Calculated properties

formula & symmetry & case & theory & remark & result \\
\hline
ordered Hg$_{0.25}$Zn$_{0.75}$S$_{0.25}$Te$_{0.75}$ & P3m1 & +2.4% biaxial strain in the (10-10) plane, other dimensions held & Stillinger-Weber (force field) & without LO-TO splitting & highest-frequency Γ mode without LO–TO splitting 382 1/cm \\
ScIn$_{2}$N$_{3}$ & P-3m1 & -2.25% biaxial strain in the (0001) plane & PBEsol & doubtful & one-third of the trace of the high-frequency dielectric tensor 9.310; long-wavelength refractive index n$_{∞}$ averaged over polarisation directions 3.051 \\
AgRhS$_{2}$ & R-3m & - & SevenNet-l3i5 (machine-learned potential) & - & atomic volume 20.0 A^3/atom \\
trigonal BaSi$_{2}$ & P-3m1 & - & PBEsol+SOC & - & mean density of states in a window of roughly ±0.2 eV centred on E$_{F}$ 0.329 states/eV per atom; mean Fermi speed 5.502 10⁵ m/s \\
half-Heusler HfRuSb & - & - & r²SCAN & - & atomic volume 20.7 A^3/atom \\
CaAgI$_{5}$Br & P1 & - & MS-PBEl & - & mean density of states in a window of roughly ±0.2 eV centred on E$_{F}$ 0.424 states/eV per atom \\
BaCa4Bi2O2 & Pmm2 & - & MACE-MPA-0 (machine-learned potential) & - & bulk elastic modulus 43 GPa \\
Ag3AuInSn & P3m1 & on the lattice of Pd3AuInSn & HSE06 & - & theoretical bandgap energy 0.00 eV \\
ordered MgS$_{0.25}$Te$_{0.75}$ & R3m & - & r²SCAN & - & lowest optical-branch frequency at the BZ center (negative for an imaginary mode) 33.00 1/cm \\
ordered Ba$_{0.5}$Sr$_{1.5}$CoPdN & Fmmm & - & LDA & - & mean density of states in a window of roughly ±0.2 eV centred on E$_{F}$ 0.425 states/eV per atom \\
RbK2H2F & I4/mmm & +1.5% biaxial strain in the (001) plane & HSE06 & - & theoretical bandgap energy 4.83 eV \\
Co$_{3}$Al$_{2}$Ge$_{2}$ & Immm & on the lattice of Co3Ga2Ge2 & HLE17 & - & theoretical bandgap energy 0.00 eV \\